We ran HSE06+D3 on monoclinic Te₂O₂SeS (Pm, No. 6) ((001)-plane biaxial strain: -1%) and found that its maximum distance from S to its first-shell neighbors is 2.480 Å. When SnGeSi2O8 (Pm) is calculated with DFT (PBEsol), the computed lowest direct bandgap is 2.279 eV. We ran HSE06+D3(BJ) on monoclinic C₃H₆N₂S (P2₁/c, No. 14) (at 1 GPa) (remark: doubtful: the cells may differ in a second way, such as a distortion that only some of them made, so their differences needn't come from the stated change) and found that its computed lowest direct bandgap is 4.822 eV. When alpha-nitrogen (N) (at 1.5 GPa) is calculated with r2SCAN+D3(BJ) (remark: doubtful: the pseudopotential, basis or grid may have caused an error), the V/N is 16.5 Å3/atom.